amorphous SiO$_{2}$ surface bearing 4.1 OH groups per nm², reaction O-H* + Ru(acac)3 → O-Ru(acac)2* + Hacac (Ru(acac)3 = tris(acetylacetonato)ruthenium) at a full inhibitor layer of (dimethylamino)trimethylsilane (bound by SiMe3(NMe2) + H* → SiC3H9* + C2H7N; 2.8 per nm²), less one molecule per cell,, 1.45 nm² cell, gas at 10 Pa by transition-state theory on optB88-vdW//r2SCAN+rVV10 (remark: not checked against measurements; from a constrained structure, not a true saddle; one patch of a glass that a learned potential made; the slab has a lower form; the top may be a constrained point on the way into the layer; with estimated vibrations) → log10 of the probability of reaction per gas-surface collision at 250 °C -14.5
amorphous HfO$_{2}$ at an OH density of 6.7 per nm² with adsorbed Mo(cht)(CO)$_{2}$*, formed by loss of CO from Mo(cht)(CO)$_{3}$, reaction Mo(cht)(CO)2* + H2 → MoH(cht)(CO)2* + H* (with that H on an atom that held the fragment, with further changes of bonds), 1.19 nm² cell by r2SCAN+rVV10 (remark: not checked against measurements; one patch of a glass that a learned potential made; other bonds change too; the precursor's own reaction is doubtful; the reference surface relaxed to a lower form; the surface rearranged as it relaxed) → ΔE$_{rxn}$ (separated reactants → adsorbed products) 0.46 eV
TiN(100) (clean surface), reaction MoO2(acac)2 → C10H13MoO6* + H* (by C-H scission, on the surface's metal atoms; MoO2(acac)2 = bis(acetylacetonato)dioxomolybdenum) at a full inhibitor layer of aniline (bound by aniline → C6H6N* + ½ H2; 4.5 per nm²), less one molecule per cell,, 1.78 nm² cell by rev-vdW-DF2//r2SCAN+rVV10 (remark: not checked against measurements; other bonds change too) → ΔE$_{rxn}$ (separated reactants → adsorbed products) 0.03 eV
bare Ru(0001), reaction Hf(NMe2)4 → Hf(NMe2)3* + NMe2* (Hf(NMe2)4 = tetrakis(dimethylamido)hafnium) at a full inhibitor layer of phenol (bound by phenol → C6H5O* + ½ H2; 2.5 per nm²), 1.57 nm² cell, gas at 10 Pa by transition-state theory on rev-vdW-DF2//r2SCAN+rVV10 (remark: not checked against measurements; from a constrained structure, not a true saddle; the inhibitors move aside, over an unknown barrier; with estimated vibrations) → log10(r$_{net}$ / s⁻¹) per site at 150 °C, competing reactions neglected -19.9, log10(r$_{net}$ / s⁻¹) per site at 250 °C, competing reactions neglected -17.4, log10(r$_{net}$ / s⁻¹) per site at 350 °C, competing reactions neglected -15.6
W(110)-(2×1)-O (0.5 ML, threefold hollow sites), reaction [C2H6N]* + HfCl4 → Cl* + [C2H6N]HfCl3* at a full inhibitor layer of (dimethylamino)trimethylsilane (bound by SiMe3(NMe2) → SiC3H9* + C2H6N*; 1.2 per nm²), 1.70 nm² cell by rev-vdW-DF2//r2SCAN+rVV10 (remark: not checked against measurements; a higher saddle may lie on the way; an unconfirmed saddle; other bonds change too) → transition-state energy relative to the separated reactants -0.27 eV, energy barrier with respect to the adsorbed state 1.13 eV
amorphous Ta$_{2}$O$_{5}$ at an OH density of 4.7 nm⁻², with the O-Ru(C$_{5}$H$_{5}$)(CO)$_{2}$* product of RuCpEt(CO)2 + O-H* → O-Ru(C$_{5}$H$_{5}$)(CO)$_{2}$* + C$_{2}$H$_{6}$, reaction Ru(C5H5)(CO)2* + H2 → RuH(CO)2* + CpH, 1.27 nm² cell by HSE06-D3(BJ)//r2SCAN+rVV10 (remark: not checked against measurements; one patch of a glass that a learned potential made; the slab has a lower form) → net reaction energy with reactants and products at infinite separation 1.00 eV
Cu(111) (clean surface), reaction Ru(tmm)(CO)3 → Ru(tmm)(CO)2* + CO* (Ru(tmm)(CO)3 = tricarbonyl(trimethylenemethane)ruthenium) at a full inhibitor layer of butanethiol (bound by BuSH → C4H9S* + ½ H2; 6.1 per nm²), less one molecule per cell,, 1.48 nm² cell, gas at 10 Pa by transition-state theory on optB88-vdW//r2SCAN+rVV10 (remark: not checked against measurements; from a constrained structure, not a true saddle; the inhibitors move aside, over an unknown barrier; with estimated vibrations) → log k (base 10, k in s⁻¹) for the surface reaction from the adsorbed state at 250 °C -17.8
OH-covered wurtzite CoO(0001) (5.7 bridging OH/nm²) as a model for the native oxide on Co, bis(ethylcyclopentadienyl)ruthenium adsorbed on a full inhibitor layer of (dimethylamino)trimethylsilane (bound by SiMe3(NMe2) + H* → SiC3H9* + C2H7N; 2.8 per nm²), less one molecule per cell,, 1.40 nm² cell, gas at 10 Pa by transition-state theory on r2SCAN+rVV10 (remark: not checked against measurements; with estimated vibrations) → base-10 logarithm of the equilibrium fractional coverage of the intact adsorbate at 250 °C, without reactions -5.3